First-principles data

According to HSE06, Sr5CaSe6 in C2/m has a high-frequency dielectric constant ε_∞ of 4.69, a refractive index of 2.17, a birefringence Δn of 0.005, a reflectivity below the band gap of 0.136 and an α_e of 46.8 Å³ per formula unit.
At the r2SCAN level, TbPS in Pnma shows a per-axis rms displacement of Tb atoms from equilibrium at 298 K of 0.073 Å, a per-axis rms displacement of P atoms from equilibrium at 298 K of 0.082 Å and a per-axis rms displacement of S atoms from equilibrium at 298 K of 0.074 Å.
At the r²SCAN+rVV10 level, MgMnSe2 in R3m (at 300 K) shows a third- to second-order force ratio F_3/F_2 in percent at classical thermal displacements of 23, a 4ph percentage of the scattering rate of heat-carrying modes of 21 and a percentage of κ_lat carried by phonon coherences of 1.
Experiment gives BaTi4O9 (Pmmn) a static permittivity of 37 (microwave substrate). According to r2SCAN, BaTi₄O₉ in Pmmn has a static ε_r of 46.1.